Calculated properties

HgInAsSe in #160, vanadium-on-In substitution, in the growth that favours it most by r2SCAN+rVV10 with HSE06 band edges -> charge-state +2 formation energy (EF at the VB maximum) 1.56 eV, charge-state +1 formation energy (EF at the VB maximum) 1.42 eV, charge-state 0 formation energy (EF at the VB maximum) 1.42 eV, charge-state -1 formation energy (EF at the VB maximum) 2.49 eV
ordered InAs0.75P0.25 in #25, antisite P on the As sublattice, site 2g at 0 0.25 0.75, in the growth that favours it most by r2SCAN+rVV10 with HSE06 band edges -> charge-state 0 formation energy (EF at the VB maximum) -0.03 eV